Calculated properties

compound & symmetry & system & method & remark & result \\
\hline
Co$_{2}$CaP$_{2}$ & P4/nmm & - & BEEF-vdW & - & density of electronic states g(E) within roughly 0.2 eV on either side of the Fermi level 0.584 states/eV per atom \\
Zn$_{11}$CoMg & P$\bar{1}$ & neutral zinc monovacancy (next to 1 Co, 2 Mg and 9 Zn), vs. pure elements, 26 atoms/cell & DFT-HSE06 & doubtful: it includes the strain energy of another functional's geometry & E$_{f}$ 0.3 eV \\